Calculations on the (010) surface plane of Ca2MgAl2Si3O12 in P-1 (2 O termination above MgAlO2) with r2SCAN yield a surface energy of 1.1 J/m². Calculations on the (10-12) surface plane of CaSnTeO6 in P-31c (2 O termination above O) with r2SCAN yield a surface energy of 1.1 J/m². Calculations on the (001) surface plane of Ba5SiO4Br6 in C2/c (half a layer of Br termination above Ba) with r²SCAN+rVV10 yield a surface energy of 0.5 J/m². Calculations on the (010) surface of ScPtZn2 in Pmmn (ending in half a plane of ScPt over Zn) with r2SCAN yield a surface energy of 1.5 J/m². Calculations on the (110) surface plane of ThTe2I2 in C2/m (I termination above Te) with r²SCAN+rVV10 yield a surface energy of 0.3 J/m². Calculations on the (10-12) surface plane of SrCaAu4 in P6/mmm (Au termination above Au and SrCa) with r2SCAN yield a surface energy of 0.7 J/m². Calculations on the (110) surface plane of In in Fm-3m (half a layer of In termination above In) with r2SCAN yield a surface energy of 0.4 J/m². When In (I4/mmm) is measured, the mean surface energy is 0.674 J/m² (high temperature, near melting point). With r2SCAN, we obtain for the (01-15) surface of palmierite-type Ba3Nb2O8 in R-3m (ending in O over 2 O) a surface energy of 0.6 J/m². Calculations on the (20-1) surface of CsTh2(PO4)3 in C2/c (ending in O over O and O) with r2SCAN yield a surface energy of 0.4 J/m². Calculations on the (100) surface plane of Sb2TeSe5 in Cmcm (Sb2TeSe5 termination above Sb2TeSe5) with r²SCAN+rVV10 yield a surface energy of 0.2 J/m². Calculations on the (110) surface plane of In2BiAs in I-42d (In termination above BiAs) with r²SCAN+rVV10 yield a surface energy of 0.5 J/m². Calculations on the (010) surface of CaBi2RhO6 in P21/c (ending in half a plane of O over O, BiO, CaRh, BiO, O and 2 O) with r2SCAN yield a surface energy of 0.9 J/m². Calculations on the (110) surface plane of chalcopyrite TlCuS2 (S termination above TlCu) with r2SCAN yield a surface energy of 0.4 J/m². Calculations on the (10-10) surface of Co2Ga2Ge in P-3m1 (ending in half a plane of Ge over CoGa) with r2SCAN yield a surface energy of 1.5 J/m². With r2SCAN, we obtain for the (10-1) surface plane of Y5ZrN6 in C2/m (N termination above Y5ZrN4) a surface energy of 1.2 J/m². With r²SCAN+U, we obtain for the (100) surface plane of Gd5V2O12 in C2 (2 Gd termination above 4 O) a surface energy of 1.5 J/m². With r2SCAN, we obtain for the (001) surface plane of Co2Pt in C2/m (half a layer of Co termination above Pt) a surface energy of 2.2 J/m². With r2SCAN, we obtain for the (100) surface of W4Mo5 in I4/mmm (ending in half a plane of Mo over W2Mo) a surface energy of 3.5 J/m². Calculations on the (0001) surface plane of SrCaCu2As2 in P-3m1 (half a layer of Ca termination above CuAs) with r2SCAN (remark: The ionisation energy lies outside the usual range, so it may be wrong) yield a surface energy of 1.1 J/m². Calculations on the (100) surface plane of Mg2InGa2 in P4/mbm (half a layer of In termination above Ga) with r2SCAN yield a surface energy of 0.6 J/m². With r²SCAN+rVV10, we obtain for the (001) surface plane of Tl2Hg3S4 in C2/c (Tl termination above S) a surface energy of 0.3 J/m². Calculations on the (011) surface of Hf3C2N in Immm (ending in half a plane of N over Hf) with r2SCAN yield a surface energy of 2.8 J/m². Calculations on the (100) surface plane of YMg5Rh in Cmcm (YMg5Rh termination above YMg5Rh) with r2SCAN yield a surface energy of 1.0 J/m². With r2SCAN, we obtain for the (001) surface of Ag2Ni2AsO6 in C2/m (ending in half a plane of Ag over 3 O) a surface energy of 1.0 J/m².